## atomic Au on a single PtS2 sheet (1T polytype, isolated adatom)
r²SCAN+rVV10 results
remark: may depend on the cell and k-mesh
distance to the nearest S atom (at its lowest site): 2.56 Å
height above the clean surface's outermost atom (at its lowest site): 1.68 Å
Bader charge (at its lowest site): 0.15 e
magnitude of its Hirshfeld spin moment (at its lowest site): 0.15 μB

## isolated Al atom on a MoS2 monolayer under 3% in-plane biaxial tensile strain
r²SCAN+rVV10 results
remark: may depend on the cell and k-mesh
distance to the nearest S atom (at its lowest site): 2.57 Å
height above the clean surface's outermost atom (at its lowest site): 1.72 Å
Bader charge (at its lowest site): 1.02 e
magnitude of its Hirshfeld spin moment (at its lowest site): 0.01 μB

## isolated Cu atom on a WS2 monolayer under 3% in-plane biaxial tensile strain
r²SCAN+rVV10 results
distance to the nearest S atom (at the easiest hop's saddle): 2.24 Å
height above the clean surface's outermost atom (at the easiest hop's saddle): 1.53 Å
Bader charge (at the easiest hop's saddle): 0.33 e
magnitude of its Hirshfeld spin moment (at the easiest hop's saddle): 0.40 μB

## a single Cr adatom on monolayer 1T-HfS2
r²SCAN+rVV10 results
remark: may depend on the cell and k-mesh
distance to the nearest S atom (at the easiest hop's saddle): 2.33 Å
height above the clean surface's outermost atom (at the easiest hop's saddle): 1.34 Å
Bader charge (at the easiest hop's saddle): 0.90 e
magnitude of its Hirshfeld spin moment (at the easiest hop's saddle): 4.40 μB

## atomic Mg on a single ZrS2 sheet (1T polytype, isolated adatom)
r²SCAN+rVV10 results
remark: may depend on the cell and k-mesh
distance to the nearest S atom (at its lowest site): 2.35 Å
height above the clean surface's outermost atom (at its lowest site): 1.05 Å
Bader charge (at its lowest site): 1.68 e
magnitude of its Hirshfeld spin moment (at its lowest site): 0.01 μB

## a single Pb adatom on monolayer 1T-SnS2
r²SCAN+rVV10 results
remark: may depend on the cell and k-mesh
distance to the nearest S atom (at the easiest hop's saddle): 2.66 Å
height above the clean surface's outermost atom (at the easiest hop's saddle): 1.88 Å
Bader charge (at the easiest hop's saddle): 0.88 e
magnitude of its Hirshfeld spin moment (at the easiest hop's saddle): 0.35 μB